DFT results

crystal & symmetry & system & method & remark & work function Φ [eV] & expt. \\
\hline
AlNbN2 (11-20) & P-3m1 & 7.2-Å-thick slab & DFT (LDA) & - & 3.96 & - \\
NbTi5N6 (100) & C2/m & 4.5-Å-thick slab & optB88-vdW & - & 3.57 & - \\
NiPtFeMn (11-20) & R3m & 8.0-Å-thick slab & DFT (r2SCAN) & not the ground state & 4.30 & - \\
Sc2In2AlN5 & C2/m & (100) surface, 18.3 Å film & DFT (PBEsol) & - & 5.12 & - \\
beta-tin silicon (001) & I41/amd & 4.0-Å-thick slab & BLYP & - & 3.67 & Si (Fd-3m): work function 4.85 eV (single crystal, (001) face, 2x1 reconstructed clean surface) \\
TiTaSi4 & Amm2 & (010) surface, 7.1 Å film & BLYP & - & 4.34 & - \\
AlB2-type HfB2 & P6/mmm & (11-20) surface, 7.8 Å film & DFT (r2SCAN) & - & 4.30 & HfB2 (P6/mmm): work function 3.85 eV \\
Sn2Ni3Cu (001) & Immm & 12.8-Å-thick slab & DFT (PBE) & - & 4.41 & - \\
β1-NiZn & P4/mmm & (110) surface, 5.7 Å film & DFT (PBEsol) & - & 4.66 & - \\
disilicon carbide (001) & Fd-3m & 6.1-Å-thick slab & DFT (r2SCAN) & - & 3.83 & - \\
Bi4Te2Se & R-3m & (11-20) surface, 6.6 Å film & DFT (PBEsol) & - & 4.31 & - \\
tetragonal tin monophosphide (100) & - & 5.8-Å-thick slab & DFT (PBE) & - & 4.76 & - \\
SnTi2N3Br (110) & P4/mmm & 6.5-Å-thick slab & DFT (PBE) & - & 4.68 & - \\
tetragonal tungsten disilicide (101) & - & 12.0-Å-thick slab & DFT (PBEsol) & - & 5.09 & WSi2 (I4/mmm): work function 4.62 eV \\
CuAuSb2 (10-10) & P-3m1 & 15.1-Å-thick slab & DFT (PBEsol) & - & 4.45 & - \\
MoTaSe4 & Cm & sheet, 1 ML & DFT (PBEsol) & - & 5.45 & - \\